First-principles data

We ran r2SCAN + spin-orbit coupling on V2MoCr [Imm2, orthorhombic] and found that its magnetic anisotropy constant is 0.10 MJ/m³ and its magnetic anisotropy energy is 0.018 meV per magnetic atom. We ran r2SCAN + spin-orbit coupling on Sc2CrCo3 [P6_3/mmc, hexagonal] and found that its orbital moments (spins along c, Cr) is -0.019 μB, its orbital moments (spins along a, Sc) is -0.011 μB and its orbital moments (spins along a, Cr) is -0.013 μB. When holes in Bi6GeTe10 [R-3m] is calculated with HSE06 + spin-orbit coupling, the highest power factor over relaxation time (300 K) is 12 ×10¹⁰ W/(m K² s). We ran r2SCAN+rVV10 on SrAuScTe3 [Pnma, orthorhombic] and found that its quadrupole coupling size (Au) is 78.4 MHz and its highest NQR line (Au) is 39.2 MHz. We ran r2SCAN with HSE06 band edges on Ti on Pb's site in tetragonal PbTiO3 [P4mm] (in the growth that favours it most) (remark: further charges may be stable) and found that its formation energy with Fermi level in mid gap is 1.51 eV. When BaPtCuBi2 [P2_1/m, monoclinic] is calculated with r2SCAN+rVV10, the field gradient Vzz (Pt) is -8.99 ×10²¹ V/m² and the field gradient's asymmetry (Pt) is 0.10. When Rh2Pd2Pt3 [C2/m] is calculated with r2SCAN + spin-orbit coupling, the orbital moments (spins along [3 0 −4], Rh) is 0.035 μB, the orbital moments (spins along [3 0 −4], Pd) is 0.017 μB, the orbital moments (spins along b, Rh) is 0.060 μB and the orbital moments (spins along b, Pd) is 0.007 μB. We ran r2SCAN + spin-orbit coupling on NaTlMnBr6 [P312, trigonal] and found that its orbital moments (spins along [203], Mn) is 0.014 μB and its orbital moments (spins along [120], Mn) is 0.015 μB. When substitutional Al on the Ti site in TiSnO4 [Cm, monoclinic] (Wyckoff position 2a at (0, 0, 0), chemical potentials most favourable to the defect) is calculated with r2SCAN with HSE06 band edges, the formation energy with Fermi level at valence band top (charge 0) is 1.52 eV. We ran r2SCAN on La3Pt [Cmcm, orthorhombic] and found that its field gradient Vzz (Pt) is 26.6 ×10²¹ V/m² and its field gradient's asymmetry (Pt) is 0.11. When FePd5Ga2 [Pbam, orthorhombic] is calculated with r2SCAN + spin-orbit coupling, the orbital moments (spins along c, Fe) is 0.042 μB and the orbital moments (spins along b, Fe) is 0.059 μB. We ran r2SCAN + spin-orbit coupling on hole carriers in TaS5 [P2_1/m, monoclinic] (remark: The undoped crystal's own electrons and holes change the coefficient by 10 μV/K or more up to 10²¹ per cm³ at 300 K, up to 10²¹ at 600 K and up to 10²¹ at 900 K, and the second set's often at heavier doping and lower temperature too. Those values, of which some even have their sign reversed, hang on the overlap, and on giving electrons and holes the same relaxation time. r2SCAN can close a real gap. HSE06 gives these bands no gap) and found that its Seebeck coefficient at 300 K (doping 1e+20 per cm³) is -7 μV/K. We ran r2SCAN with HSE06 band edges on substitutional W on the Nb site in AgNb(PO4)2 [C2/m, monoclinic] (under the most favorable growth conditions for the defect) and found that its formation energy with Fermi level at valence band top (charge +1) is -1.03 eV, its formation energy with Fermi level at valence band top (charge 0) is 0.87 eV and its formation energy with Fermi level at valence band top (charge -1) is 3.71 eV. When a Bi vacancy in TlBiS2 [R-3m, rhombohedral] is calculated with HSE06, the transition level above valence band (+1/-3) is 0.20 eV and the transition level below conduction band (+1/-3) is 0.64 eV. We ran r2SCAN with HSE06 band edges on the interface between Li and Ga2AsSb(001) (remark: this method failed a lab check: a barrier's change between two contacts on one III–V crystal; this method failed a lab check: a barrier's change between two nitrides or other such compounds on Si or Ge) and found that its electron barrier is -0.38 eV. We ran r2SCAN on ZrFe2SiP [I4mm, tetragonal] and found that its Neel temperature is 228 K, its mean field temperature is 376 K and its magnon bandwidth is 333 meV. We ran r2SCAN + spin-orbit coupling on TiCoPd2 [P4/mmm, tetragonal] and found that its orbital moments (spins along c, Ti) is -0.017 μB and its orbital moments (spins along a, Pd) is 0.008 μB. When TlBiMnF6 [P-31c, trigonal] is calculated with r2SCAN + spin-orbit coupling, the orbital moments (spins along c, Mn) is 0.003 μB and the orbital moments (spins along [1 −1 0], Mn) is 0.004 μB. We ran r2SCAN shifted to the HSE06 gap on Li2IrO3 [C2/c, monoclinic] and found that its refractive index at 589 nm (at 37° from a) is 2.35, its refractive index at 589 nm (along b) is 3.32 and its refractive index at 589 nm (at 22° from c) is 4.05. We ran r2SCAN + spin-orbit coupling on Ir2VGa [P4/mmm] and found that its magnetic anisotropy constant is 0.34 MJ/m³ and its magnetic anisotropy energy is 0.12 meV per magnetic atom. When CaLaPt [P4/mmm, tetragonal] is calculated with r2SCAN, the field gradient Vzz (Pt) is -27.9 ×10²¹ V/m² and the field gradient's asymmetry (Pt) is 0.00. We ran r2SCAN on the 197Au Mössbauer spectrum of Ca2AuZnN [P21/m] and found that its quadrupole splitting (Au) is 3.12 mm/s, its field gradient Vzz (Au) is 28.9 ×10²¹ V/m² and its field gradient's asymmetry (Au) is 0.30. When RuRhPt4 [P4/mmm, tetragonal] is calculated with r2SCAN + spin-orbit coupling, the magnetic anisotropy constant is -1.87 MJ/m³ and the magnetic anisotropy energy is -1.0 meV per magnetic atom. When Mg2Co3CrS8 [R-3m, rhombohedral] is calculated with r2SCAN + spin-orbit coupling, the orbital moments (spins along c, Cr) is -0.015 μB and the orbital moments (spins along a, Cr) is -0.015 μB. We ran r2SCAN + spin-orbit coupling on HfGa2 [I4_1/amd, tetragonal] (remark: The undoped crystal's own electrons and holes change the coefficient by 10 μV/K or more up to 10²¹ per cm³ at 300 K, up to 10²¹ at 600 K and up to 10²¹ at 900 K, and the second set's often at heavier doping and lower temperature too. Those values hang on the overlap, and on giving electrons and holes the same relaxation time. HSE06 gives these bands no gap) and found that its undoped Seebeck coefficient (300 K) is 4 μV/K and its undoped Seebeck coefficient (600 K) is 8 μV/K. We ran r2SCAN with HSE06 band edges on Pb on Bi's site in BiMgVO5 [P21/c] (in the growth that favours it most) and found that its formation energy with Fermi level in mid gap is 0.35 eV. We ran HSE06 + spin-orbit coupling on hole carriers in La3Si3Cl2 [C2/m, monoclinic] and found that its Seebeck coefficient at 300 K (doping 1e+18 per cm³) is -2 μV/K, its Seebeck coefficient at 300 K (doping 1e+19 per cm³) is -2 μV/K, its Seebeck coefficient at 300 K (doping 1e+20 per cm³) is -2 μV/K and its Seebeck coefficient at 300 K (doping 1e+21 per cm³) is -10 μV/K. We ran r2SCAN+rVV10 shifted to the HSE06 gap on Rb2AgBrCl6 [I4/mmm, tetragonal] and found that its refractive index at 589 nm is 2.05. We ran r2SCAN on PuGa [Immm, orthorhombic] and found that its lowest plasmon is 13.15 eV. We ran r2SCAN on the Mössbauer signal from 197Au nuclei in Gd2YIrAu2In3 [Amm2, orthorhombic] and found that its quadrupole splitting (Au) is 2.96 mm/s, its field gradient Vzz (Au) is 27.9 ×10²¹ V/m² and its field gradient's asymmetry (Au) is 0.13. We ran r2SCAN + spin-orbit coupling on Ni2RuCu [P4/mmm] and found that its orbital moments (spins along c, Ru) is 0.013 μB and its orbital moments (spins along a, Ru) is 0.001 μB. We ran r2SCAN on CuGaSeS [I2_12_12_1, orthorhombic] and found that its hole polaron mass is 0.69 m_e.